[LDA on r2SCAN+rVV10 geometries] a free-standing (011) film of 8 cation layers cut from monoclinic (P21/c) ZrO2, with 3 H2O taken up on each face per 38 Å² cell (remark: the same calculation in r2SCAN+rVV10 missed its lab check): specific surface energy (mean of both faces, relative to the crystal and free H2O at 0 K) = -0.53 J m-2, ΔE_ads per H2O vs. the bare slab (exothermic if negative) = -1.751 eV
[one-shot HSE06 on r2SCAN+rVV10 orbitals and geometries] slab model of the tetragonal Hf0.5Zr0.5O2 (112) surface (P42/nmc, free-standing, 10 cation layers), indices defined for lattice constants 3.6, 3.6, 5.2 Å, hafnium and zirconium occupying alternate planes, nothing adsorbed (remark: not checked against measurements; it may have no barrier to the lower form; only metastable): specific surface energy (mean of both faces) = 1.52 J m-2, excess energy over the monoclinic bulk crystal (space group P21/c) = 474.1 meV per cation